Calculated properties

free-standing (011) slab of polar orthorhombic (Pca21) HfO2 with 8 cation layers, bulk P along [001], HF surface density of 1 per 37 Å² on each of the two faces | r2SCAN+rVV10 (remark: not checked against measurements; it may have no barrier to the lower form; only metastable) | bond length averaged over cation layer 1 counting inward from the face toward which the polarization points 2.072 Å | bond length averaged over cation layer 2 counting inward from the face toward which the polarization points 2.137 Å | bond length averaged over cation layer 3 counting inward from the face toward which the polarization points 2.112 Å | bond length averaged over cation layer 4 counting inward from the face toward which the polarization points 2.119 Å | bond length averaged over cation layer 5 counting inward from the face toward which the polarization points 2.113 Å | bond length averaged over cation layer 6 counting inward from the face toward which the polarization points 2.119 Å